{"formula": "CuBe3", "sg": "C2/m, #12", "case": "-3% biaxial strain in the (010) plane, other dimensions held", "xc": "LDA", "⟨d_NN⟩ [Å]": 2.147, "shortest Cu–neighbor distance in the first coordination shell [Å]": 2.195, "longest Cu bond length in the first coordination shell [Å]": 2.658}
{"formula": "V4HfS5Se5", "sg": "P3m1, #156", "xc": "PBE+D3(BJ)", "density [g/cm^3]": 5.590, "⟨d_NN⟩ [Å]": 2.443, "a [Å]": 3.345, "c-axis lattice parameter [Å]": 28.73, "average distance from the V site to its 6 nearest neighbors [Å]": 2.419}
{"formula": "ReSTe", "sg": "P-6m2, #187", "case": "at 8 GPa", "xc": "r²SCAN", "electronic DOS in a window of about ±0.2 eV centered on the Fermi energy [states/eV per atom]": 0.754}
{"formula": "In2Cu", "sg": "P-3m1, #164", "xc": "RPBE", "theoretical band gap [eV]": 0.00}